DFT results

crystal; symmetry; system; theory; ionisation energy [eV]
ordered CuGa0.5Al0.5O2 (10-11) surface; P-3m1, no. 164; top layer a half layer of Ga, then O, from the bulk band edges; HSE; 4.76